We ran HSE06 on a Ga dangling bond (backed by three As) with Si in place of the Ga near the interface of Al2O3 on In0.5Ga0.5As(110) (interface 1 (upper (110) face of In0.5Ga0.5As under Al2O3), 1.1 Å into In0.5Ga0.5As) (remark: one site in one model; this method missed its lab check) and found that its transition level above valence band of In0.5Ga0.5As (+1/0) is 0.28 eV.